Simulation summary

Task: estimate the r2SCAN with HSE06 band edges result for Mg on the La site (Mg_La) in lanthanum zirconate pyrochlore (remark: further charges may be stable).
Answer: acceptor ionization energy (0/−) 0.82 eV and E_CBM - E(0/−) 4.78 eV